We ran LDA+SOC on HfVTe4 (P-3m1) (superlattice, 1/1 stacking) and found that its magnetic moment is 0.20 μB per atom.

When MnFeW2P4 (P-3m1) (superlattice, 1/1 stacking) is calculated with PBEsol+SOC, the magnetic moment is 0.20 μB per atom.

We ran PBEsol on VC (vanadium monocarbide) (P6_3/mmc) (remark: doubtful) and found that its magnetic moment is 0.00 μB per atom.

When LiSmTeSe (R3m) (superlattice, 1/1 stacking) is calculated with HSE06, the magnetic moment is 1.25 μB per atom.

We ran GAM on CrHfC2 (I4_1/amd) and found that its magnetic moment is 0.45 μB per atom.

When Fe3Co3Pt2 (Pmm2) (superlattice, 1/1 stacking) is calculated with MS-B86bl, the magnetic moment is 1.78 μB per atom.

We ran PBEsol on CoIrPt2Cu2 (Cm) (superlattice, 2/2 stacking) and found that its magnetic moment is 0.34 μB per atom.

When Mn2FeIr2CoAl2 (P-4m2) is calculated with PBEsol, the magnetic moment is 0.88 μB per atom.